Calculated properties

chalcopyrite MgSiP₂ (space group I4̄2d, No. 122), +2.25% shear deformation between [100] and [001] by r2SCAN (remark: without LO-TO splitting) -> highest Γ-point phonon frequency 483 1/cm
TiCuAg (space group I4mm) by HSE06 (remark: without LO-TO splitting) -> highest Γ-point phonon frequency 244 1/cm